Calculated properties

Formula & Space group & System & Method & Volume [Å³ per atom] \\
\hline
Pd6SbTe2 & I4mm & at 10 GPa & r2SCAN meta-GGA & 17.7 \\
AgAl6Sn & P4/mmm & - & GGA-PBEsol & 17.6 \\
trigonal SrTiV₂O₈ & P3̄m1 & - & PET-MAD-S 1.6+D3(BJ) (machine-learned potential) & 14.4 \\
orthorhombic ordered Al₀.₄Ga₀.₆As & Imm2 & - & r2SCAN meta-GGA & 22.8 \\